| Crystal | Space group | System | Theory | Remark | Result |
|---|---|---|---|---|---|
| Co1 Fe1 Mn1 | P3m1 | - | MEAM (force field) | - | volume 12 Å³ per atom |
| SbBP2 | R3m | - | GGA-PBE | - | volume 19 Å³ per atom |
| Si3 Ta5 | P63/mcm | in the Mo5Si3 lattice | GGA-PBE | doubtful: the average over energy may be far from the value at the Fermi level itself, and can even change the other way | mean density of states in a window of roughly ±0.4 eV centred on EF 0.581 states/eV per atom |
| Rb2AgPO4 | P21/m | - | HSE06@PBE | - | calculated electronic band gap 4.0 eV |
| Bi1 Fe2 La1 O6 | R3 | - | GGA-PBEsol | - | net magnetic moment μ 0.6 μB per atom |
| Ge7 Pb1 | Pmm2 | - | GGA-PBE | without LO-TO splitting | highest-frequency Γ mode without LO–TO splitting 261 1/cm |
| Pb2CdSe3 | P-3m1 | - | MACE-MPA-0 (machine-learned potential) | - | elastic stiffness constant C44 22.26 GPa; Poisson's ratio (Hill) 0.333; longitudinal acoustic velocity (polycrystalline average) 3.082 km s⁻¹; shear sound speed (polycrystalline) 1.543 km s⁻¹; θD^el 170.2 K |
| Bi1 Sb1 Se2 Te1 | - | atomically thin sheet, uniaxially strained by +4% along a shortest lattice vector, transverse dimensions unchanged | PBE+D3(BJ) | - | conduction band minimum below the vacuum level 4.9 eV |